Computed values

tetragonal intermetallic Rh2PtNi (space group #123), point defect Fe_Pt, on 1 of 8 sublattice sites by DFT-r2SCAN => electronic density of states near the Fermi level (within about 0.4 eV) 1.106 states/eV per atom, total spin magnetic moment of the cell 20.99 Bohr magnetons, largest single-site spin moment (m_max) 3.288 Bohr magnetons
cubic palladium telluride Pd13Te3 (space group #227), point defect Pb_Pd (next to 10 Pd and 4 Te), on 1 of 26 sublattice sites by r2SCAN+SOC => electronic density of states near the Fermi level (within about 0.4 eV) 0.579 states/eV per atom
monoclinic titanium hafnium niobium carbide TiHf2NbC4 (space group #10), neutral point defect Hf_Nb, calculated in a cell of 32 atoms by r2SCAN+SOC => electronic density of states near the Fermi level (within about 0.4 eV) 0.192 states/eV per atom
orthorhombic intermetallic Y2Pt5Cu5 (space group #47), neutral point defect H_i, calculated in a cell of 24 atoms by DFT-r2SCAN => electronic density of states near the Fermi level (within about 0.4 eV) 0.342 states/eV per atom